DFT results

| Formula | Symmetry | System | Theory | Computed widest band gap in the vicinity of the Fermi level [eV] | Computed energy gap between occupied and unoccupied states [eV] |
|---|---|---|---|---|---|
| CdI2-type SiS2 | #164 | sulfur-site tin, 1 in 48 | optB88-vdW | 0.866 | 0.000 |